| Formula | Case | Functional | Remark | ¹⁷O quadrupolar coupling constant C_Q [MHz] | Quadrupolar asymmetry parameter η_Q |
|---|---|---|---|---|---|
| low-density amorphous InGaZnO₄ (5.53 g/cm³) | O atom (bonded to 1 In, 2 Ga and 1 Zn; 3.51 Å from the defect) at an O vacancy (charge 0; the missing O was bonded to 2 In and 1 Ga; nearest metals In at 1.5 Å, Ga at 1.7 Å, In at 2.5 Å, Zn at 3.2 Å and In at 3.5 Å) | r2SCAN | such values missed their lab check; a learned potential made the glass | -3.60 | 0.63 |